A neutral Cl vacancy in Rb2KRhCl6 in P-3m1 (30-atom cell) was studied in DFT-PBEsol, where its calculated widest gap near the Fermi level equals 0.902 eV and its calculated gap between filled and empty levels equals 0.902 eV.
Within DFT (LDA), a neutral Be vacancy in BeLiAs in No. 186 (cell size N_atoms = 72) is found to have a calculated widest gap near the Fermi level of 1.353 eV and a calculated gap between filled and empty levels of 0.000 eV.
Within DFT-HSE06, a neutral Sc-on-Y antisite defect in In2ScYN4 in No. 11 (cell size N_atoms = 32) is found to have a calculated widest gap near the Fermi level of 2.160 eV and a calculated gap between filled and empty levels of 2.160 eV.
Within r2SCAN+D3(BJ)-ATM, Pt2SnS2Se4 in No. 8 is found to have a calculated widest gap near the Fermi level of 0.733 eV and a calculated gap between filled and empty levels of 0.733 eV.
Within DFT-HSE06, Se substituting for Te (next to 2 Cd, 1 Hg and 1 Zn) in Cd2HgZnTe4 in Pmm2 (1 in 16) is found to have a calculated widest gap near the Fermi level of 1.177 eV and a calculated gap between filled and empty levels of 1.177 eV.
SnInI3 in No. 63 was studied in DFT-HSE06, where its calculated widest gap near the Fermi level equals 2.145 eV and its calculated gap between filled and empty levels equals 2.145 eV.
A Sn dopant on a S site in germanium disulphide (GeS2) in No. 137 (1/16 substitution) was studied in DD-r2SCANH, where its calculated widest gap near the Fermi level equals 1.644 eV and its calculated gap between filled and empty levels equals 1.644 eV. As measured, undoped GeS2 (amorphous) has an optical gap of 3.07 eV.
Within DD-r2SCANH, a Li dopant on a Na site in double perovskite LaMgNaTeO6 (1/4 substitution) is found to have a calculated widest gap near the Fermi level of 5.793 eV and a calculated gap between filled and empty levels of 5.793 eV.